First-principles data

Q: What does mBJ give for NaTlS in P3m1?
A: The theoretical direct band gap is 2.663 eV.

Q: What does r2SCAN give for ZrRu₃B in Pm-3m (with the lattice vectors of TaRu₃B)?
A: The electron-phonon coupling strength λ is 0.214 and the mean free path l_e of conduction electrons at room temperature is 18.06 nm.

Q: What does EAM (force field) give for TiAu5 in Cmmm?
A: The mean atomic volume is 17.3 Å³/atom.

Task: estimate the LDA result for RbAg₂H₃ in Immm (remark: doubtful: it includes the strain energy of another functional's geometry).
Answer: enthalpy of formation 0.01 eV/atom

Q: What does PET-OMAD-S (machine-learned potential) give for CuSi2P3 in Imm2 (-2% biaxial strain in the (100) plane)?
A: The mean atomic volume is 17.3 Å³/atom.

Task: estimate the rVV10 result for CaMnBr5Cl in P1.
Answer: mean atomic volume 29.1 Å³/atom

Task: estimate the PBEsol result for NiAl4Sn in P4/mmm.
Answer: enthalpy of formation -0.18 eV/atom

Q: What does SCAN0 give for AgInGa₄S₄Se₄ in P-42m (sheared by +2.25% between the [110] and [001] axes)?
A: The theoretical direct band gap is 2.498 eV.

Task: estimate the PBEsol result for La₂CoSn in R3m (remark: without LO-TO splitting).
Answer: ω_max(Γ) 191 1/cm

Q: What does HSE06 give for Y₂Si₃Al₃ in Pmmm (with the lattice vectors of Y₂Ga₃Al₃) (remark: doubtful: the k-mesh, or the interpolation on it, may be too coarse)?
A: The mean density of states in a window of roughly ±0.2 eV centred on E_F is 0.444 states/eV per atom.

Q: What does PET-OMAD-S (machine-learned potential) give for Ca₂Pd₂Si in Immm?
A: The mean atomic volume is 20.3 Å³/atom.

Q: What does SevenNet-0 (machine-learned potential) give for ordered BaGa₀.₅Al₃.₅ in P-4m2?
A: The elastic stiffness coefficient c44 is 14.36 GPa, the ν (Hill average) is 0.364, the longitudinal wave speed c_L in a polycrystal is 4.051 km s⁻¹, the speed of sound (shear waves, polycrystal) is 1.870 km s⁻¹ and the Θ_D (elastic) is 217.8 K.

Task: estimate the PBEsol result for La₄SnSe₃ in I4/mmm.
Answer: B_0 68 GPa

Task: estimate the r2SCAN result for HgZn3Se3Te in P3m1.
Answer: mean atomic volume 25.7 Å³/atom

Q: What does r2SCAN+D4 give for ordered CaSe₀.₂S₀.₆Te₀.₂ in Cm (with the lattice vectors of Sr₅SeS₃Te)?
A: The ⟨ε_∞⟩ is 4.695 and the n_∞ (orientational average) is 2.167.

Q: What does MACE-MPA-0 (machine-learned potential) give for CuV₂O₆ in P-1 (remark: without LO-TO splitting)?
A: The ω_max(Γ) is 869 1/cm.

Task: estimate the vdW-DF-C09 result for Ta2CoNi3 in R-3m.
Answer: enthalpy of formation -0.28 eV/atom

Q: What does HSE06 give for ZrPt₂SSe₅ in Cm?
A: The theoretical bandgap is 1.05 eV.

Task: estimate the r2SCAN result for AgTlSe in Pnma (-1.6% biaxial strain in the (010) plane).
Answer: lowest Γ-point phonon frequency excluding acoustic modes (imaginary reported as negative) 22.29 1/cm

Q: What does PBEsol give for Cs2KNa3H4F2 in C2?
A: The ε(0) is 12.3.

Q: What does HSE06+BSE give for LuAlBr₄Cl₂ in C2 (remark: doubtful)?
A: The exciton binding energy (lowest direct state) is 1.060 eV, the energy of the first bright exciton is 4.189 eV and the refractive index n at 589 nm with electron-hole interaction is 2.003.

Task: estimate the HSE06+D3(BJ) result for TiNb₃S₈ in R3m.
Answer: theoretical bandgap 0.00 eV

Q: What does MACE-MPA-0 (machine-learned potential) give for NbIr₃ in P6₃/mmc?
A: The enthalpy of formation is -0.56 eV/atom.

Task: estimate the MACE-MPA-0 (machine-learned potential) result for Be₂Mg₃Se₅ in R3m.
Answer: B_0 57 GPa